DFT results

[LDA] BaMg2AgSi(100) surface (I4mm), slab thickness = 9.1 Å: D(E) averaged from about 0.2 eV below to about 0.2 eV above E_F = 0.489 states/eV per atom
[LDA] Hf6MoAl(100) surface (I4/mmm), slab thickness = 11.3 Å (remark: doubtful: it includes the strain energy of another functional's geometry): surface energy γ = 2.1 J/m2
[HSE06] beta-Nb2C(10-10) surface (P-31m), slab thickness = 20.2 Å: E_vac − E_F = 3.5 eV
[PBEsol] ZrI2, Br replacing I (site 1 of 2) in a sheet, 1 out of 24: electron affinity = 3.7 eV
[HSEsol] Au4Cu5Zn(010) surface (C2/m), slab thickness = 7.7 Å: E_vac − E_F = 4.7 eV
[HSE12s] Ca3Ni2Zn2Sb4 (P-3m1), neutral vacancy on the Sb sublattice (4-fold site), 33-site supercell: D(E) averaged from about 0.4 eV below to about 0.4 eV above E_F = 0.318 states/eV per atom
[r2SCAN+SOC] Rh3In (I4/mmm), (100) surface, 3.9 Å film: calculated VBM–CBM gap = 0.0 eV
[HSE03] CoRh2Se4 (Fd-3m): calculated VBM–CBM gap = 0.0 eV
[PBEsol] Bi4Sb2SeTe8, Cd replacing Sb in a sheet, 1 out of 4 (remark: doubtful): E_vac − E_F = 5.2 eV
[LDA] ordered NbNiGe0.5Si0.5 (Pmc21): D(E) averaged from about 0.4 eV below to about 0.4 eV above E_F = 0.625 states/eV per atom
[r2SCAN+D3(BJ)] Cs4RhO4(100) surface (I4/m), slab thickness = 17.2 Å (remark: not the ground state): max. atomic spin moment m_s = 1.470 μB
[r2SCAN] Sc5Zn4Al(101) surface (P4/mmm), slab thickness = 6.5 Å: surface energy γ = 1.6 J/m2
[r2SCAN] TaCo5(100) surface (Cmmm), slab thickness = 5.3 Å: E_vac − E_F = 4.4 eV
[MACE-MPA-0 (machine-learned potential)] TiIrGe (P-62c), Ga substituting for Ge, 1 in 12: substitutional energy = -0.2 eV
[r2SCAN] CaCrO3 (Pnma), (001) surface, 7.8 Å film (remark: not the ground state): surface energy γ = 1.1 J/m2
[vdW-DF3-opt2] Ba8La(100) surface (I4/mmm), slab thickness = 6.3 Å: E_vac − E_F = 2.7 eV
[r2SCAN] ZrAuCu(100) surface (I4mm), slab thickness = 8.5 Å: surface energy γ = 1.9 J/m2
[HSE06] LaAlTa2O8 (P2): average electron effective mass = 2.92 m_e
[PBEsol] Ag8Ga (I4/mmm) (remark: without LO-TO splitting): highest-frequency Γ mode without LO–TO splitting = 159 cm^-1
[PBEsol] scheelite-type BaWO4 (I41/a), Bi replacing Ba, 1 out of 4: total spin moment per cell = 1 μB, max. atomic spin moment m_s = 0.222 μB
[PBEsol] MgAu8Ga2(100) surface (C2/m), slab thickness = 14.2 Å: D(E) averaged from about 0.2 eV below to about 0.2 eV above E_F = 0.271 states/eV per atom
[AM05] YNb2Pd9 (I4/mmm), neutral Y-on-Pd antisite (site 3 of 4), 24-atom cell: D(E) averaged from about 0.4 eV below to about 0.4 eV above E_F = 0.515 states/eV per atom
[r2SCAN+SOC] TaMn (Pm-3m): D(E) averaged from about 0.2 eV below to about 0.2 eV above E_F = 0.225 states/eV per atom
[HSE06+D3(BJ)] ZrPt2Se4Te2 (P3m1), neutral antisite Se on the Te sublattice (next to 3 Pt), 36-atom cell, μ_i = μ_i(pure element) (remark: doubtful: it includes the strain energy of another functional's geometry): E_form = 0.1 eV